formula, space group, functional, "E_inv (r2SCAN, negative for inverted bands) [eV]"
chalcopyrite cadmium tin diarsenide, -, r²SCAN with spin-orbit coupling, -0.09
ZrAsTe, Immm, r²SCAN with spin-orbit coupling, -1.83
Sb2Te2S, R-3m, r²SCAN with spin-orbit coupling, 0.07
chalcopyrite SnMgSb2, -, r²SCAN with spin-orbit coupling, 0.63
YNiGa, Pnma, r²SCAN with spin-orbit coupling, -1.16
OsAs4 (osmium arsenide), C2/m, r²SCAN with spin-orbit coupling, 0.04
Ga2AlTe3 (gallium aluminum telluride), C2/m, r²SCAN with spin-orbit coupling, 1.25
tetradymite-type Sb2Te2Se, R-3m, r²SCAN with spin-orbit coupling, -0.02